crystal, space group, method, ρ [g/cm³], average nearest-neighbor distance [Å], unit-cell edge length a [Å], cell length b [Å], lattice parameter c [Å], conventional unit-cell parameter β [degrees], experiment
WAlO4, P21/c, DFT-r2SCAN, 7.497, 1.911, 5.389, 4.529, 5.484, 114.5, WAlO4 (C2/m): density = 7.69 g/cm³ (single crystal)